HSE06+D3(BJ) gives triclinic Zn2HgSe3 (P1, No. 1) (remark: doubtful: it includes the strain energy of another functional's geometry) an energy of mixing from HgSe and ZnSe in the P3221 structure of 33.37 meV/atom. DFT (PBEsol) gives the point defect Pb_{In} (6-fold site) in tetragonal In3S4 (I41/amd, No. 141) (1 in 12) a density of states within about 0.4 eV of the Fermi level of 0.253 states/eV per atom. DFT-LDA predicts that the point defect Bi_{Sb} in α-MgAgSb (1 in 8) (remark: doubtful: it includes the strain energy of another functional's geometry) has a substitution energy of 0.25 eV. r2SCAN meta-GGA gives the point defect Cd_{Mg}^{0} (site 2 of 2) in trigonal Mg2CdZn5O8 (P3m1, No. 156) (48-atom cell, from the pure elements) a defect formation energy of 3.55 eV. optPBE-vdW predicts that Mg substituting for Ti (14-fold site) in Ti2Ni (Fd-3m) (1 in 16) has a substitution energy of 0.11 eV. HSE06 hybrid DFT predicts that the point defect V_{Sr}^{0} in tetragonal SrMg2Rh2 (P4/mbm, No. 127) (30-atom cell, from the pure elements) (remark: doubtful: it includes the strain energy of another functional's geometry) has a defect formation energy of 1.02 eV. r2SCAN meta-GGA predicts that orthorhombic HfZr5GaSb2 (Amm2, No. 38) has a density of states within about 0.4 eV of the Fermi level of 0.407 states/eV per atom. BEEF-vdW gives the point defect Ni_{Ge}^{0} in tetragonal SrNiSn2Ge (I4mm, No. 107) (25-atom cell, from the pure elements) (remark: doubtful: it includes the strain energy of another functional's geometry) a defect formation energy of 0.57 eV. DFT (PBEsol) gives the (001) face of monoclinic YNiZn3 (P21/m, No. 11) (13.0 Å film) a calculated band gap of 0.00 eV. DFT (PBEsol) predicts that Al substituting for Zn in CaZnGe (P63/mmc) (1 in 8) has a density of states within about 0.4 eV of the Fermi level of 0.319 states/eV per atom. r2SCAN meta-GGA gives the (110) face of monoclinic VNiGe (P21/m, No. 11) (11.3 Å film) a mean distance to the nearest neighbour of 2.409 Å, a distance between the film's outermost nuclei of 10.84 Å and a shortest distance between two atoms of 2.344 Å. DFT (PBEsol) gives rhombohedral ZnInAsSe (R3m, No. 160) a shear modulus (Hill average) of 25.93 GPa, a Young's modulus (Hill average) of 67.65 GPa, an elastic constant C11 of 97.61 GPa, an elastic constant C12 of 40.28 GPa, an elastic constant C13 of 34.27 GPa and an elastic constant C33 of 105.7 GPa. r2SCAN meta-GGA predicts that H substituting for O in Ni2InO4 (I41/amd) (1 in 16) has a density of states within about 0.4 eV of the Fermi level of 0.302 states/eV per atom, a spin polarisation near the Fermi level of 97.81 %, a net spin moment of the cell of 13 μB and a largest spin moment on one atom of 1.468 μB. r2SCAN+SOC gives the (110) face of tetragonal Pt3Cu (P4/mmm, No. 123) (9.7 Å film) (remark: doubtful: it includes the strain energy of another functional's geometry) a surface energy of 2.09 J/m². DFT (PBEsol) predicts that the (010) face of monoclinic Sc3Zn4Al2 (C2/m, No. 12) (8.6 Å film) has a surface energy of 1.63 J/m². DFT-LDA gives the (001) face of tetragonal RuRh4 (I4/m, No. 87) (7.5 Å film) (remark: doubtful: it includes the strain energy of another functional's geometry) a surface energy of 3.22 J/m².